Simulation summary

A Ga atom (neighbours O at 1.79, 1.90, 1.90 and 1.94 Å; nearest metal Ga at 3.09 Å; 4.75 Å from the defect) at an O vacancy (charge +1; the missing O was bonded to 2 Ga and 1 Zn; nearest metals Ga at 1.7 Å, Ga at 1.7 Å, Zn at 2.1 Å, Zn at 3.6 Å and Zn at 3.8 Å) in amorphous oxide of Ga and Zn in the atomic ratio 2:1 was studied in LAK on r²SCAN geometries (remark: not checked against measurements; a learned potential made the glass; the isotropic part lacks core polarization; this form is never the stable one in HSE06), where its isotropic ⁶⁹Ga hyperfine interaction A_iso equals 24.0 MHz, its principal value of A(⁶⁹Ga) with the smallest magnitude equals 22.3 MHz, its intermediate-magnitude principal component of the gallium-69 hyperfine interaction equals 22.5 MHz and its principal value of A(⁶⁹Ga) with the largest magnitude equals 27.0 MHz.

A Ga atom (neighbours O at 1.78, 1.79 and 1.89 Å; nearest metal Zn at 2.73 Å; 1.83 Å from the defect) at an O vacancy with one H 3.8 Å away (charge 0; as H on metal; the missing O was bonded to 1 In and 2 Ga; the metals nearest to the vacant site are In at 1.5 Å, Ga at 1.8 Å, Zn at 2.3 Å, Ga at 2.8 Å and Zn at 3.7 Å) in amorphous In-Ga-Zn oxide (In:Ga:Zn = 1:2:1) was studied in HSE06 on r²SCAN geometries (remark: not checked against measurements; a learned potential made the glass; this method's Ga and In couplings were 30 to 70% too small in two measured radicals; the isotropic part lacks core polarization; this form is never the stable one in HSE06), where its isotropic ⁶⁹Ga hyperfine interaction A_iso equals 451 MHz, its principal value of A(⁶⁹Ga) with the smallest magnitude equals 400 MHz, its intermediate-magnitude principal component of the gallium-69 hyperfine interaction equals 406 MHz and its principal value of A(⁶⁹Ga) with the largest magnitude equals 546 MHz.

A Ga atom (neighbours O at 1.85, 1.86, 1.89 and 1.91 Å; nearest metal Ga at 3.07 Å; 6.69 Å from the defect) at an O vacancy holding one H (charge 0; as H on metal; the missing O was bonded to 1 In and 2 Ga; nearest metals Ga at 1.7 Å, Ga at 1.9 Å, Ga at 3.0 Å, Ga at 3.2 Å and In at 3.3 Å) in amorphous oxide of In and Ga in the atomic ratio 1:2 was studied in HSE06 on r²SCAN geometries (remark: not checked against measurements; a learned potential made the glass; it may ionize in a larger cell; this method's Ga and In couplings were 30 to 70% too small in two measured radicals; the isotropic part lacks core polarization; this form is never the stable one in HSE06), where its isotropic ⁶⁹Ga hyperfine interaction A_iso equals 141 MHz, its principal value of A(⁶⁹Ga) with the smallest magnitude equals 137 MHz, its intermediate-magnitude principal component of the gallium-69 hyperfine interaction equals 138 MHz and its principal value of A(⁶⁹Ga) with the largest magnitude equals 148 MHz.

Within LAK on r²SCAN geometries, a Ga atom (neighbours O at 1.83, 1.83, 1.86 and 1.88 Å; nearest metal Ga at 2.82 Å; 4.97 Å from the defect) at an O vacancy holding one H (charge 0; as H on metal; the missing O was bonded to 3 Ga; nearest metals Ga at 1.9 Å, Ga at 2.1 Å, Ga at 2.3 Å, Ga at 3.1 Å and Ga at 3.1 Å) in amorphous-phase Ga2O3 (remark: not checked against measurements; a learned potential made the glass; the isotropic part lacks core polarization; this form is never the stable one in HSE06) is found to have an isotropic ⁶⁹Ga hyperfine interaction A_iso of 103 MHz, a principal value of A(⁶⁹Ga) with the smallest magnitude of 99.0 MHz, an intermediate-magnitude principal component of the gallium-69 hyperfine interaction of 100 MHz and a principal value of A(⁶⁹Ga) with the largest magnitude of 110 MHz.